Relaxed structures from a DFT study of interstitial Ga near the interface of amorphous HfO2 on amorphous In3GaZn2O8

They can include metastable forms and reference structures, such as a clean host or a free molecule. Learned potentials proposed many of the starting structures, and made any amorphous part.

A periodic cell (Ga21Hf80In60O320Zn40, charge +3), relaxed in HSE06:
521
Lattice="11 11 0 -11 11 0 0 0 26.6804" pbc="T T T"
O -5.761 14.395 0.037
In 1.697 9.259 0.254
O 4.334 16.768 0.315
In 1.704 20.25 0.273
O 4.344 5.891 0.359
O -5.969 10.995 0.505
O 5.012 11.103 0.544
Ga 0.848 4.096 0.749
O -7.548 8.281 0.71
Ga 0.788 15.089 0.727
O 3.466 8.338 0.756
O -0.493 5.4 0.927
In -1.386 12.82 0.941
O -0.558 16.447 0.88
In -1.329 1.862 0.956
O 0.412 7.785 1.119
Zn -5.983 12.807 1.107
Zn 4.965 12.963 1.104
O 0.308 18.815 1.14
O -3.978 5.339 1.407
Zn -4.101 7.411 1.411
O 7.446 9.691 1.446
O -3.953 16.433 1.395
Zn 6.9 7.498 1.54
O -3.59 9.679 1.46
O -2.145 7.362 1.59
In -1.413 9.405 1.785
In -1.377 20.458 1.773
O 0.593 2.618 1.913
In 4.787 9.575 1.931
O 0.667 10.22 1.885
In -9.111 11.965 1.922
In 1.842 11.958 1.923
O 0.553 13.619 1.912
O 1.903 16.083 1.917
O 0.69 21.24 1.887
O 1.948 5.081 1.976
In -6.156 9.511 1.954
Zn 7.188 11.54 2.008
Zn -5.239 15.129 2.02
In 3.648 6.59 2.146
In 3.644 17.542 2.079
O -2.226 18.478 2.175
In -2.125 5.273 2.338
Zn -3.804 11.432 2.279
In -2.146 16.225 2.344
Ga 0.717 6.458 2.399
O -7.467 13.156 2.444
O 3.485 13.196 2.424
Zn 5.898 15.192 2.404
Ga 0.704 17.456 2.383
O -1.783 11.415 2.472
O 9.211 11.458 2.479
O -4.583 13.293 2.46
O 6.402 13.351 2.475
O -1.85 3.222 2.792
O -5.636 7.625 2.756
O -1.871 14.203 2.786
O 5.381 7.723 2.91
O -7.901 10.417 2.91
O 3.063 10.449 2.942
Zn 2.972 14.868 3.247
O 2.084 18.364 3.236
Zn 3.023 3.835 3.283
O 4.629 5.035 3.345
O 2.082 7.372 3.294
O 5.724 10.831 3.404
O 4.565 16.058 3.435
O -5.255 10.704 3.538
O -0.51 5.928 3.662
In 1.483 9.269 3.685
O -0.472 16.851 3.659
In 1.529 20.266 3.679
Zn -6.803 11.851 3.84
Zn 4.131 11.917 3.826
O -0.774 9.101 3.885
Zn 7.694 13.438 3.939
Zn -3.356 13.472 3.941
O -0.697 20.195 3.933
In -0.024 3.451 4.007
In -0.022 14.359 3.993
O -3.125 5.62 4.249
O 0.637 1.368 4.317
O 0.632 12.277 4.31
O -3.128 16.706 4.262
In -1.794 18.433 4.304
In -1.112 11.134 4.511
In 9.928 11.213 4.49
In 5.698 6.458 4.658
In -5.252 6.567 4.657
In -1.797 7.381 4.652
O 1.854 3.986 4.791
O 1.823 15.014 4.759
O -3.756 8.084 4.882
O -3.05 11.69 4.921
O 7.951 11.666 4.959
In 6.48 10.074 5.118
O 7.388 8.22 5.237
In -4.406 9.928 5.307
O -7.547 12.345 5.494
O 3.462 12.333 5.531
O -1.225 14.643 5.643
O -1.219 3.675 5.677
O 3.803 6.898 5.658
O -9.168 9.22 5.721
O 1.839 9.341 5.741
O -3.95 14.128 5.688
O 7.037 14.077 5.687
O 3.805 17.891 5.681
Ga -2.914 15.682 5.838
Ga -2.941 4.642 5.861
In 1.51 11.984 6.236
In -9.491 12.277 6.239
In 2.59 16.255 6.198
In 2.58 5.266 6.253
O -6.297 9.721 6.315
O 4.741 9.728 6.267
O -4.733 5.484 6.36
O -4.649 16.557 6.386
O -1.12 7.866 6.537
Ga -7.652 8.461 6.512
Ga 3.342 8.472 6.497
O -0.401 10.972 6.516
O 10.598 11.092 6.523
O -1.161 18.967 6.504
Ga -6.792 11.416 6.904
Ga 4.239 11.404 6.927
In -3.436 12.405 6.911
In 7.641 12.418 6.936
Zn -5.491 14.611 6.886
Zn 5.47 14.583 6.902
Ga 8.081 8.48 6.966
Zn 0.289 9.108 6.953
Zn 0.388 20.326 6.957
O 7.486 10.23 7.18
O -3.598 10.346 7.196
O 5.608 12.495 7.419
O -5.47 12.573 7.405
O -2.136 16.328 7.421
O 0.838 16.579 7.364
O 3.841 4.27 7.501
O -2.247 5.289 7.478
O 1.002 5.524 7.505
O 3.768 15.267 7.525
Ga -0.766 17.497 7.553
In -0.457 4.003 7.688
In -0.513 14.682 7.655
O 0.824 2.292 7.942
Ga -1.888 7.028 7.942
O 2.729 11.231 7.912
O -8.327 11.304 7.881
O 0.861 13.157 7.895
O -1.969 2.283 8.113
O -1.977 13.188 8.083
Zn -4.652 6.033 8.18
O 2.841 8.098 8.229
Zn -4.447 17.05 8.246
O 2.814 19.123 8.246
O 7.396 7.801 8.479
In -0.76 11.447 8.576
In 10.333 11.611 8.595
O -3.497 7.544 8.733
O 0.463 9.698 8.843
O 6.302 15.019 8.815
O -4.612 15.085 8.783
O 0.466 20.769 8.841
Zn 1.48 6.718 9
In -4.009 9.651 9.082
Zn 1.585 17.826 9.135
O -0.627 6.986 9.286
In 6.961 9.796 9.288
O -0.48 17.98 9.28
Zn -5.608 12.298 9.42
Zn 2.109 12.879 9.367
Zn -8.874 12.97 9.382
In 4.356 4.481 9.537
In 2.597 9.745 9.54
In -8.35 9.812 9.535
Zn 5.406 12.328 9.469
O -6.041 10.378 9.571
In 4.297 15.452 9.589
O -1.983 9.991 9.732
O 9.042 10.032 9.736
O 4.939 10.393 9.656
O 7.268 12.074 9.742
O -0.998 15.183 9.732
In -2.993 3.354 9.759
O -0.98 4.21 9.793
O -3.744 12.198 9.764
In -3.01 14.283 9.789
O -5.73 6.384 9.854
O 5.377 6.392 9.9
O 3.959 13.441 9.882
O -7.004 13.479 9.89
O 2.711 5.656 10.239
Ga -0.517 19.807 10.24
Ga -0.51 8.748 10.263
O 2.664 16.666 10.269
O -0.552 1.197 10.541
O -0.595 12.17 10.499
O 1.306 7.991 10.683
O 2.295 11.415 10.743
O -8.684 11.46 10.736
Ga -1.217 16.867 10.726
O 1.313 19.113 10.718
Ga -1.214 5.88 10.778
In -3.983 7.048 10.994
In 3.823 7.158 11.144
O -4.384 9.063 11.134
O 1.643 2.967 11.175
O -3.006 5.24 11.156
In 6.999 7.013 11.204
O 6.569 9.019 11.242
O 1.641 13.956 11.164
O -2.986 16.232 11.168
In 3.825 18.159 11.217
O -1.852 7.635 11.339
In -2.48 11.531 11.268
In 8.583 11.575 11.304
O -1.848 18.639 11.255
In -0.39 3.029 11.608
O -7.433 9.133 11.552
O 3.509 9.103 11.592
Ga -5.848 10.122 11.563
Ga 5.093 10.108 11.637
In -0.395 13.998 11.582
O -2.513 2.686 11.74
O -2.49 13.668 11.779
Zn -10.213 11.379 11.889
Zn 0.739 11.356 11.85
In -7.434 12.921 11.932
In 3.534 12.909 11.929
O 4.035 4.047 12.131
In 2.033 4.781 12.093
O -0.193 9.651 12.067
O 4.044 15.07 12.081
In 2.018 15.768 12.116
O -0.144 16.2 12.122
O -0.227 20.694 12.084
O -0.131 5.211 12.156
O -5.585 11.876 12.23
O 5.39 11.882 12.244
O -5.551 6.725 12.572
O 5.365 6.727 12.618
In 1.353 8.305 12.768
In 1.317 19.332 12.79
Zn -2.958 4.198 12.91
Zn -2.966 15.165 12.923
O -2.933 10.661 13.041
O 8.042 10.656 13.033
In -1.852 8.769 13.106
O 2.614 17.595 13.13
In -1.879 19.771 13.065
O -0.202 1.512 13.163
O 2.588 6.566 13.174
O -0.178 12.497 13.151
Ga 4.938 5.062 13.32
Ga 4.983 16.067 13.277
O -8.414 11.979 13.537
O 2.605 11.997 13.563
O -5.79 9.844 13.67
O 5.186 9.851 13.689
O -0.276 7.474 13.847
O -4.62 15.082 13.817
O 6.39 15.055 13.802
O -0.313 18.469 13.82
O 1.231 3.914 13.937
O 1.216 14.923 13.937
Zn -5.105 8.044 14.005
Zn 5.869 8.053 14.031
O -3.283 18.627 13.979
O -3.252 7.726 14.108
Hf -4.638 11.409 14.226
Hf 6.352 11.424 14.231
Zn -7.623 10.361 14.331
O -1.792 4.571 14.406
Hf -0.018 5.566 14.371
Zn 3.352 10.368 14.359
O -1.811 15.574 14.413
Hf -0.048 16.563 14.36
O 2.237 19.756 14.643
Hf 1.192 2.026 14.692
O 2.234 8.756 14.657
Zn -1.21 11.723 14.707
Zn 9.797 11.723 14.732
Hf 1.185 13.018 14.695
O 4.305 5.285 15.05
O 4.316 16.293 15
O -5.794 12.916 15.107
O 5.206 12.924 15.108
Hf 3.138 17.998 15.348
Hf 3.126 6.992 15.364
O -10.502 10.941 15.386
O 0.5 10.952 15.395
O -2.925 11.461 15.394
O 8.07 11.466 15.389
Zn -2.701 6.716 15.59
Zn -2.735 17.708 15.551
O -0.543 2.434 15.679
O -6.103 7.973 15.678
O 4.892 7.971 15.698
O -0.559 13.44 15.66
O 1.487 5.892 15.825
Hf -5.181 14.886 15.796
Hf 5.825 14.898 15.785
O 1.473 16.921 15.79
O -0.986 5.942 16.243
O -5.132 10.759 16.185
O 5.861 10.76 16.184
O -8.533 13.368 16.23
O 2.464 13.378 16.228
O -1.004 16.949 16.236
O -7.878 10.71 16.281
O 3.118 10.714 16.306
Hf -1.736 3.863 16.439
O -4.046 5.451 16.39
O -3.518 13.806 16.401
O 7.488 13.812 16.397
Hf -1.747 14.861 16.444
O -4.048 16.447 16.392
Hf -9.626 9.737 16.683
Hf 1.368 9.729 16.686
Hf -6.657 12.197 16.857
Hf 4.341 12.21 16.855
O 7.649 7.955 17.03
O -3.35 7.936 17.074
Hf -5.177 8.932 17.205
Hf 5.813 8.941 17.219
O 2.476 7.82 17.262
Hf -3.208 11.919 17.325
Hf 7.79 11.928 17.324
O 4.665 14.395 17.348
O 2.487 18.824 17.251
O -0.202 8.285 17.387
O -6.343 14.388 17.36
O -0.2 19.291 17.37
O 0.148 4.12 17.601
Hf 0.652 6.411 17.645
O 0.142 15.12 17.593
Hf 0.64 17.413 17.622
O -1.522 10.688 17.672
O 9.475 10.696 17.665
Hf 2.028 3.319 17.909
Hf 2.023 14.316 17.909
O -1.748 2.089 18.248
O -2.352 4.666 18.217
O -1.743 13.088 18.237
O -2.36 15.662 18.226
O -5.052 12.272 18.33
O 5.949 12.27 18.325
Hf -1.954 19.817 18.329
Hf -3.91 6.024 18.358
O -5.684 7.393 18.431
Hf -1.952 8.812 18.353
Hf -3.922 17.021 18.354
O 5.324 7.396 18.451
O -6.497 9.905 18.52
O 4.499 9.9 18.546
O -3.772 10.029 18.525
O 7.227 10.027 18.526
O -9.708 10.68 18.476
O 1.296 10.669 18.482
O 2.193 5.183 18.721
O -7.635 12.886 18.684
O 3.37 12.891 18.68
O 2.185 16.193 18.69
O 0.905 2.146 19.131
O 0.905 13.138 19.122
Hf -0.508 0.578 19.228
Hf -0.505 11.571 19.226
O -5.008 15.801 19.339
O 5.992 15.811 19.342
Hf -0.935 3.688 19.435
Hf -7.37 8.156 19.382
Hf 3.642 8.152 19.425
Hf 5.251 13.998 19.443
Hf -0.942 14.685 19.433
O -0.296 5.888 19.515
O -2.641 7.191 19.505
Hf -5.762 13.991 19.455
O -0.307 16.892 19.498
O -2.649 18.201 19.488
O 1.518 18.737 19.745
O 1.531 7.732 19.771
O -0.972 9.493 20.007
Hf -5.096 10.706 20.03
Hf 5.908 10.709 20.038
O -0.975 20.497 19.99
Hf -8.494 11.687 20.097
Hf 2.508 11.677 20.086
O -4.165 13.441 20.509
O 6.828 13.431 20.519
Hf 1.548 5.788 20.643
Hf 1.542 16.79 20.607
O 3.637 17.568 20.64
O -1.162 1.955 20.709
O -2.272 4.505 20.736
O 3.643 6.562 20.684
O -8.272 9.725 20.737
O -6.475 12.05 20.732
O 4.522 12.038 20.729
O -1.159 12.949 20.694
O 2.73 9.724 20.765
O -2.262 15.515 20.755
O -5.919 9.033 20.898
O 5.082 9.04 20.925
O 0.498 4.002 21.04
O -10.354 11.2 21.003
O 0.648 11.196 21.002
O 0.502 14.999 21.021
Hf -1.679 6.345 21.139
O 4.304 14.686 21.14
Hf -1.687 17.365 21.123
Hf 0.719 9.082 21.199
O -6.676 14.696 21.188
Hf 0.716 20.089 21.172
O -3.675 10.644 21.388
O 7.337 10.658 21.392
O -8.684 12.936 21.728
O 2.314 12.927 21.714
O 0.126 6.984 21.895
O 0.12 17.994 21.871
Hf -3.525 14.501 21.982
Hf 7.503 14.481 21.993
Hf 0.333 2.163 22.07
O -2.944 7.605 22.1
Hf 0.334 13.147 22.058
O -2.948 18.633 22.095
Hf 4.418 16.492 22.198
Hf 4.394 5.494 22.263
O -4.57 5.204 22.387
O -4.583 16.232 22.393
O 2.278 16.629 22.506
O 2.268 5.625 22.555
Hf -7.085 9.142 22.578
Hf 3.91 9.162 22.609
Hf 4.161 13.16 22.645
Hf -2.782 9.518 22.654
Hf 8.221 9.542 22.666
Hf -6.838 13.155 22.672
O 1.976 8.567 22.839
O -0.766 9.402 22.801
O 1.971 19.576 22.809
O -0.768 20.42 22.8
O -2.123 5.362 23.082
O -6.789 11.035 23.116
O 4.222 11.056 23.136
O -2.14 16.399 23.102
O -2.091 13.625 23.248
O -2.108 2.613 23.298
O -6.211 7.368 23.259
O 4.807 7.398 23.293
O -4.795 13.366 23.263
O 6.203 13.364 23.275
O 4.047 15.062 23.617
O 0.623 0.68 23.727
O 0.607 11.678 23.72
O -6.925 15.055 23.7
O 0.43 3.251 23.817
Hf -3.717 6.584 23.795
Hf 1.36 6.869 23.823
O 0.438 14.245 23.805
Hf -3.734 17.611 23.776
Hf 1.393 17.869 23.764
O -2.378 10.909 24.237
O -3.72 8.649 24.259
O 7.274 8.657 24.264
O 8.626 10.907 24.29
Hf -1.268 15.183 24.496
Hf -1.274 4.221 24.554
Hf -3.441 12.69 24.645
O -7.765 12.822 24.583
O 3.212 12.855 24.567
Hf -0.483 10.253 24.68
Hf 7.535 12.721 24.687
Hf -0.464 21.268 24.678
O -7.26 9.186 24.83
O -0.044 16.912 24.841
O -0.047 5.916 24.921
O 3.745 9.238 24.875
O -4.866 11.216 24.939
O -5.229 5.817 24.992
O 5.769 5.843 25.012
O 6.152 11.194 24.967
O 2.813 17.297 25.033
O 2.835 6.325 25.064
O 0.588 8.514 25.245
Hf -6.879 11.094 25.247
O 0.601 19.495 25.237
Hf 1.188 1.921 25.256
Hf 4.136 11.156 25.272
Hf 1.173 12.903 25.255
O -2.974 14.523 25.439
O -2.943 3.508 25.513
O -2.569 6.253 25.482
O -2.577 17.335 25.521
Hf -6.503 7.387 25.569
Hf 4.51 7.444 25.596
Hf 3.826 15.341 25.578
Hf 3.86 4.425 25.655
Hf 7.325 9.874 26.048
Hf -3.709 9.896 26.062
O -0.153 0.588 26.19
O -0.38 3.142 26.206
O -1.704 9.157 26.218
O -0.164 11.592 26.187
O -0.427 14.148 26.198
Hf -0.872 18.104 26.243
O -1.685 20.106 26.243
O 2.182 3.542 26.274
Zn -4.247 4.694 26.29
O 2.139 14.524 26.276
Zn -4.099 15.836 26.255
Hf -0.964 7.118 26.361
O 5.262 14.204 26.372
O -8.625 11.291 26.501
O 2.362 11.316 26.504
O -4.97 8.315 26.553
O 6.048 8.333 26.605
O -3.054 11.977 26.607
O 7.953 11.977 26.675
